First-principles data

[scalar-relativistic PBE0] two-atom system of uncharged Cs and Lu in free space, spin-polarized (unrestricted), lowest state found (remark: unlike r2SCAN's): twice the total spin projection (2S_z) at 0.45 Å = 2, twice the total spin projection (2S_z) at 0.5 Å = 2, twice the total spin projection (2S_z) at 1.4 Å = 2, twice the total spin projection (2S_z) at 1.5 Å = 2, twice the total spin projection (2S_z) at 1.6 Å = 2
[scalar-relativistic CCSD(T)] two-atom system of uncharged F and Ti in free space, spin-polarized (unrestricted), lowest state found (remark: unlike r2SCAN's): twice the total spin projection (2S_z) at 1 Å = 1, twice the total spin projection (2S_z) at 1.4 Å = 1, twice the total spin projection (2S_z) at 1.5 Å = 1
[scalar-relativistic r2SCAN] two-atom system of uncharged In and Tl in free space, spin-polarized (unrestricted), lowest state found: twice the total spin projection (2S_z) at 0.4 Å = 2, twice the total spin projection (2S_z) at 0.45 Å = 0.00, twice the total spin projection (2S_z) at 0.5 Å = 0.00, twice the total spin projection (2S_z) at 0.6 Å = 2, twice the total spin projection (2S_z) at 0.7 Å = 0.00, twice the total spin projection (2S_z) at 0.8 Å = 0.00
[scalar-relativistic r2SCAN] two-atom system of uncharged F and Ga in free space, spin-polarized (unrestricted), lowest state found: twice the total spin projection (2S_z) at 1 Å = 0.00, twice the total spin projection (2S_z) at 1.1 Å = 0.00, twice the total spin projection (2S_z) at 1.2 Å = 0.00, twice the total spin projection (2S_z) at 1.3 Å = 0.00, twice the total spin projection (2S_z) at 1.4 Å = 0.00, twice the total spin projection (2S_z) at 1.5 Å = 0.00